Simulation summary

## aqueous complexation equilibrium Cu(C₃H₄N₂)(H₂O)₃⁺ + C₃H₄N₂ = Cu(C₃H₄N₂)₂⁺ + 3 H₂O, ligand, in any protonation state: pyrazole
PBE0-D3(BJ)/SMD//B3LYP-D4 with no outer waters results
remark: the same calculation in ωB97M-V/SMD missed its lab check; the method's mean absolute error on like measurements is 8.8 log units
log K for binding at 25 °C: 7.4

## gaseous VCp2
r2SCAN-D4//PBE0-D3(BJ) results
broken-symmetry doublet–quartet energy difference, E(BS doublet) − E(quartet): 63.6 kJ mol⁻¹

## amorphous indium gallium zinc oxide with an atomic ratio of In:Ga:Zn = 1:2:1, Ga atom (neighbours O at 1.86, 1.94, 1.97 and 2.14 Å; H at 1.61 Å; nearest metal Ga at 2.94 Å; 1.61 Å from the defect) at an O vacancy holding one H (charge +1; as H on metal; the missing O was bonded to 3 Ga; nearest metals Ga at 1.9 Å, Ga at 2.3 Å, Ga at 2.3 Å, Zn at 2.5 Å and Ga at 3.4 Å)
r2SCAN ΔSCF results
remark: not checked against measurements; a learned potential made the glass; without the cell's charged background, about 0.2 eV higher per unit of positive charge
EB(Ga 2p) − ⟨EB(Ga 2p, defect-free film)⟩: -0.33 eV

## monoclinic ZrO₂, C in an interstitial position, charge state +2
DFT (r2SCAN) results
remark: such values missed their lab check
O 1s binding energy shift from the defect-free crystal in the initial-state approximation, for one atom 1.3 Å from the defect centre (lower value of 2 site types at this distance): 2.81 eV
initial-state ΔEB(O 1s) w.r.t. perfect crystal (one atom at r = 1.3 Å from defect center, higher-valued of 2 site types at this r): 2.97 eV
ΔEB(O 1s) w.r.t. perfect bulk (initial-state approx., 1 atom, 2.4 Å from defect center): 0.25 eV
ΔEB(O 1s) w.r.t. perfect bulk (initial-state approx., 1 atom, 2.5 Å from defect center): 0.34 eV
ΔEB(O 1s) w.r.t. perfect bulk (initial-state approx., 1 atom, 2.6 Å from defect center): 0.15 eV
ΔEB(O 1s) w.r.t. perfect bulk (initial-state approx., 1 atom, 2.7 Å from defect center): 0.44 eV

## a-InGaZnO₄ at a low density of 5.24 g/cm³, Ga atom (bonded to 4 O; 3.35 Å from the defect) at an O vacancy holding two H (charge +2; as one H on metal and a hydroxyl; the missing O was bonded to 2 In and 2 Zn; nearest metals Zn at 1.9 Å, Zn at 2.0 Å, In at 2.3 Å, In at 2.7 Å and Ga at 3.5 Å)
LAK on r2SCAN geometries results
remark: such values missed their lab check; a learned potential made the glass
⁷¹Ga quadrupolar coupling constant C_Q: 12.2 MHz

## aqueous cleavage of the Si-B bond of Si(OH)3-BH3⁻ (a cluster model of boron-doped silicon) by water, direct mechanism in pure water, no adduct, 3 extra explicit H2O
r2SCAN-D4/SMD//B3LYP-D4 results
remark: this method missed its lab check
product-complex free energy at 25 °C, referenced to the free reactants: -99.2 kJ mol⁻¹

## α-cristobalite SiO2(101) with 2.4 OSiMe3 and 2.4 OH per nm², recoil ejection of CH3 from the surface, CH₃ launched as a whole with 5.055 eV along the outward normal, its C having 1 bond to surface Si and lying 1.00 Å below the outermost atom, 1.63 nm² surface cell, T = 0 K, single trajectory
r2SCAN molecular dynamics results
z(6.68 fs) − z(0) for CH₃: 0.520 Å
z(14.52 fs) − z(0) for CH₃: 1.03 Å
z(24.44 fs) − z(0) for CH₃: 1.52 Å
z(39.26 fs) − z(0) for CH₃: 2.03 Å
z(58.76 fs) − z(0) for CH₃: 2.52 Å
z(82.76 fs) − z(0) for CH₃: 3.01 Å

## regular silicon-silicon bond near the interface of SiO₂ on Si₀.₇₅Ge₀.₂₅(001) biaxially strained to match silicon, 1.6 angstroms inside the Si₀.₇₅Ge₀.₂₅ from interface 1, at a site with 1 O and 3 Si bonds
TASK results
remark: one site in one model; the same calculation in HSE06 missed its lab check
spacing of the (q/q−1) and (q+1/q) charge transition levels, U_eff = ε(q/q−1) − ε(q+1/q), at q = +1: -0.95 eV

## antiferrodistortive SrTiO₃, missing O atom paired with a missing Sr atom, charge +1, spin 1/2, on the O site with 4 Sr and 2 Ti at a mean 2.49 Å, about C1 symmetry, nucleus: O with 2 Ti at 1.87 to 1.94 Å and 3 Sr at 2.77 to 2.84 Å, 2.68 Å from the atom with the most spin
DD-PBE0 on HSE06 geometries results
remark: this charge is never the stable one; some of the distortion may be the host's own
isotropic hyperfine interaction with the oxygen-17 nucleus: -1.64 MHz
anisotropic ¹⁷O hyperfine coupling constant b (A∥ = a + 2b): -2.80 MHz
electric quadrupole interaction constant eQV_zz/h of O-17: -0.88 MHz
integrated spin magnetization in the atom's Voronoi volume: 0.013 electrons

## cubic intermetallic Al₃Zr [Pm3̄m], missing Zr atom
LAK + defect scattering theory results
remark: not checked against measurements
residual resistivity per atomic percent in the dilute limit: 10.1 μΩ cm per at.%

## pair of neutral Cr and Pb atoms in vacuum, lowest electronic state found, unrestricted calculation
scalar-relativistic PBE0 results
remark: unlike r2SCAN's
twice the total spin projection (2S_z) at 1.4 Å: 2

## gaseous MoCl3(NCMe)2, name: bis(acetonitrile)trichloromolybdenum
PBE0-D3(BJ)//ωB97X-D3(BJ) results
remark: not checked against measurements
vertical ionization energy: 6.54 eV
adiabatic ionization energy (AIE): 5.96 eV
vertical electron affinity (VEA): 0.79 eV
adiabatic electron affinity (AEA) with the anion as a loose complex of fragments: 1.70 eV
vertical detachment energy of the anion (weakly bound fragments): 3.03 eV

## pair of neutral Al and Br atoms in vacuum, lowest-energy state found, with respect to the isolated atoms
scalar-relativistic LDA results
remark: not checked against measurements
pair interaction energy at an interatomic distance of 0.2 Å: 8643.1 eV
pair interaction energy at an interatomic distance of 0.25 Å: 5404.6 eV
pair interaction energy at an interatomic distance of 0.3 Å: 3521.8 eV
pair interaction energy at an interatomic distance of 0.35 Å: 2388.6 eV
pair interaction energy at an interatomic distance of 0.4 Å: 1687.8 eV
pair interaction energy at an interatomic distance of 0.45 Å: 1237.4 eV

## C2/m β-Ga₂O₃ with 4.17% Sn-for-Ga substitution (1.6×10²¹ dopants per cm³), periodically repeated neutral dopants, site with 6 O neighbors and point symmetry m, r2SCAN lattice constants of the pristine host, no SOC
LAK on r2SCAN geometries results
remark: not checked against measurements
EF relative to the CB edge (undoped host, rigid bands, equal number of added electrons): 1.339 eV
DOS at the Fermi level in the rigid-band approximation (undoped host, same electron density): 2.3e+21 per eV per cm³

## amorphous In-Zn-O with In:Zn = 1:1, Zn atom (neighbours O at 1.92, 1.97, 2.00 and 2.12 Å; H at 1.76 Å; nearest metal Zn at 2.88 Å; 1.76 Å from the defect) at interstitial H (charge 0; as H on metal; nearest metals Zn at 1.8 Å, Zn at 1.8 Å, In at 3.6 Å, In at 3.6 Å and Zn at 3.6 Å)
HSE06 on r2SCAN geometries results
remark: a learned potential made the glass; the isotropic part lacks core polarization; this form is never the stable one in HSE06
⁶⁷Zn Fermi contact coupling constant: -65.1 MHz
principal ⁶⁷Zn HFCC (smallest in magnitude): -54.5 MHz
⁶⁷Zn hyperfine principal value (intermediate in magnitude): -58.2 MHz
⁶⁷Zn hyperfine coupling Azz (largest-magnitude principal value): -82.5 MHz

## SiH₃SiHSiH₃ on the Si/Ti-terminated C54 TiSi₂(131) surface (a < b < c setting)
optB88-vdW//rev-vdW-DF2 results
remark: the same calculation in rev-vdW-DF2 missed its lab check
ΔE_form (ref. SiH₄(g) and H₂(g)): -2.11 eV